* Al5P2AsSb2 (Imm2): SevenNet-0 (machine-learned potential) bulk modulus B_0 65 GPa
* MnCo3Fe6Ni6 (I4mm): MACE-MPA-0 (machine-learned potential) bulk modulus B_0 155 GPa
* TiAuTl (F-43m): HSE06 bulk modulus B_0 115 GPa
* Y2IrAuC (P4/mmm): MACE-MPA-0 (machine-learned potential) bulk modulus B_0 113 GPa
* WMo2Cr (F-43m): PBEsol bulk modulus B_0 289 GPa
* SrIrRh2Ga4 (R-3m): PBEsol bulk modulus B_0 99 GPa
* Ca2MgZnN (P4/mmm): PBEsol bulk modulus B_0 57 GPa
* ScSb5Se3Te6 (Cm): MACE-MPA-0+D3(BJ) (machine-learned potential) bulk modulus B_0 31 GPa
* ZrTi5BSb2 (Amm2): PET-OMat-S (machine-learned potential) bulk modulus B_0 119 GPa
* Ga3AlPN2As (Pm): r2SCAN bulk modulus B_0 122 GPa
* Ta3WMn2 (P4/mmm): MACE-MPA-0 (machine-learned potential) bulk modulus B_0 279 GPa
* Be3Zn4Te7 (R3m): PET-OMat-S (machine-learned potential) bulk modulus B_0 48 GPa
* NbW3Mo2 (Imma): PBEsol bulk modulus B_0 284 GPa
* Nb4Cu8Al3Ga (I4/mmm): PET-OMAD-S (machine-learned potential) bulk modulus B_0 141 GPa
* TaNi2Zn (P4/mmm): HSE06 bulk modulus B_0 181 GPa
* Ag2Zn2InGaS6 (P1): PET-OMAD-S (machine-learned potential) bulk modulus B_0 67 GPa
* Zr2Ge (I4/mcm): MACE-MPA-0 (machine-learned potential) bulk modulus B_0 114 GPa
* Ti3V2Al (Cmmm): PET-MAD-S 1.6 (machine-learned potential) (remark: doubtful: it relaxed to a cell whose proportions differ from the given one's by over 8%) bulk modulus B_0 118 GPa
* Li2TlCl3 (Immm): PBEsol bulk modulus B_0 29 GPa
* CdBe3Te4 (I-42m): r2SCAN bulk modulus B_0 54 GPa
* CaYPt4Sn2 (P-6m2): PBEsol bulk modulus B_0 120 GPa
* Mn2Fe4MgZnN2 (I4/mmm): r2SCAN bulk modulus B_0 163 GPa
* CaMgSc2Zn4 (R-3m): PBEsol bulk modulus B_0 62 GPa
* ZrTiSn (I4/mmm): PET-OMat-S (machine-learned potential) bulk modulus B_0 106 GPa